Simulation summary

Formula; Case; Method; Remark; Result
Zn-doped tetragonal (P42/nmc) Hf0.5Zr0.5O2 with Zn on 3.12% of cation sites and compensating vacancies on 1.56% of O sites; epitaxially strained to the (111) plane of the polar phase at +2% biaxial strain, in its own lowest-energy orientation, single Zr16Hf15ZnO63 SQS; DFT (PBEsol); "the same calculation in r2SCAN+rVV10 missed its lab check; the tetragonal cell is distorted, and is tetragonal only on average"; "mean static permittivity (at fixed strain) 34.1; static permittivity normal to the film (at fixed strain, with its fourfold axis at about 55° to the film's normal) 28.3; lowest principal static permittivity (at fixed strain) 21.0; middle principal static permittivity (at fixed strain) 34.2; highest principal static permittivity (at fixed strain) 47.1"
wurtzite AlN with Mg on 8.33% of the cation sites and Zr on 8.33% of the cation sites; (0001) film at -2% biaxial strain, one quasi-random Al40Mg4Zr4N48 cell, uniform polarization reversal through the layered hexagonal structure; r2SCAN+rVV10; not checked against measurements; "switching barrier 473.9 meV per formula unit; energy of the reversed state relative to the start, with the dopants left in place 5.8 meV per formula unit; spontaneous polarization (half the charge switched along c) 134.8 μC/cm²"